HSE06 run on 4H-carborundum, defect pair of vanadium substituting for Si and P substituting for Si, 4H polytype, charge +1, spin 1/2, on the quasi-cubic site of Si and the quasi-cubic site of Si, about C1 symmetry, nucleus: Si with 4 C at 1.88 to 1.89 Å, 3.06 Å from the atom with the most spin (remark: the isotropic part lacks core polarization) finished: ²⁹Si principal hyperfine coupling constant (smallest in magnitude) = -28.5 MHz, ²⁹Si hyperfine parameter A2 (principal values ordered by magnitude) = -28.9 MHz, largest-magnitude principal value of the ²⁹Si hyperfine tensor = -34.5 MHz